o-ZrO2 (Pca2₁, polar) with 1.56% of O sites vacant and uncompensated, pseudomorphic to the polar phase's (111) plane biaxially strained by -2%, adopting its own minimum-energy orientation, Zr32O63 cell / LDA (remark: not checked against measurements) / short lattice constant of the pseudocubic cell: 4.982 Å / middle pseudocubic lattice parameter: 4.986 Å / longest cell edge in the pseudocubic setting: 5.165 Å
antipolar orthorhombic (Pbca) ZrO2 doped with 6.25 cat.% La, charge-compensated by oxygen vacancies on 1.56% of the O sites, polar-phase (111) in-plane lattice, ε∥ = 0%, this phase in its lowest-energy epitaxial orientation, single quasirandom Zr30La2O63 supercell / r2SCAN+rVV10 (remark: not checked against measurements) / short lattice constant of the pseudocubic cell: 5.064 Å / middle pseudocubic lattice parameter: 5.123 Å / longest cell edge in the pseudocubic setting: 5.291 Å